Simulation summary

[optPBE-vdW] VSiO3(0 0 1) slab [No. 15], 9.9 Å film (remark: not the ground state; doubtful: it includes the strain energy of another functional's geometry): surface energy σ = 1.10 J m⁻²
[r2SCAN meta-GGA] MgY3Pd4 [No. 123], neutral Y_{Mg}, 32-atom cell, from the pure elements: formation energy E_f = -0.52 eV
[HSE06 hybrid DFT] GeS2 [Fdd2], C substituting for Ge (site 2 of 2), 1 in 12: ΔE_sub = 3.13 eV
[DFT (PBEsol)] YCo2BGe [I4mm], (100) surface, 3.7 Å film (remark: doubtful): electronic DOS in a window of about ±0.2 eV centered on the Fermi energy = 0.862 states/eV per atom
[HISS] ScIrGa [Pnma], Pb substituting for Ga, 1 in 8: electronic DOS in a window of about ±0.4 eV centered on the Fermi energy = 0.363 states/eV per atom
[RPA@r2SCAN] SiC [P42/mnm]: formation energy = -0.25 eV per atom; vs measured: SiC (3C, F-43m): formation enthalpy -62.7 kJ/mol (298 K)
[HSE06 hybrid DFT] Ti6Al2O [Fm-3m]: computed largest energy gap near the Fermi level = 0.304 eV, computed HOMO-LUMO gap = 0.304 eV
[PET-OMAD-S (machine-learned potential)] NbMo11Al4 [No. 38], neutral Vac_{Mo} (site 5 of 6), 32-atom cell, from the pure elements: formation energy E_f = 3.39 eV
[r2SCAN meta-GGA] TiCu3Ni2 [R3m]: bulk modulus K = 180 GPa
[SCAN+rVV10] Hf3Zr3PdSb2 [P31m]: electronic DOS in a window of about ±0.4 eV centered on the Fermi energy = 0.644 states/eV per atom
[r2SCAN+rVV10] LaCo2Ga5(1 0 0) slab [No. 71], 4.0 Å film: surface energy σ = 1.54 J m⁻²
[r2SCAN meta-GGA] MgRhSi2 [Cmcm], neutral Rh-on-Si antisite, 32-atom cell: mean radial displacement of the defect's first coordination shell (positive outward) = -0.021 angstrom, largest displacement magnitude among host-lattice atoms = 0.197 angstrom